Calculated properties

| compound | space group | case | theory | remark | energy of formation [eV] |
|---|---|---|---|---|---|
| InHf2Te4 | P2/m | neutral vacancy on the tellurium sublattice (5-fold site), 28-atom supercell, referenced to the pure elements | HSE06 | doubtful: it includes the strain energy of another functional's geometry | 2.29 |